[hybrid DFT (HSE06)] Cs3KAu2P2 (space group Pm): calculated maximum gap around the Fermi energy = 1.380 eV, calculated gap between the highest occupied and lowest unoccupied levels = 1.380 eV
[hybrid DFT (HSE06)] Sr2YSbO6 (space group R-3), Hf on the Y site, with 25% hafnium: calculated maximum gap around the Fermi energy = 5.074 eV, calculated gap between the highest occupied and lowest unoccupied levels = 0.000 eV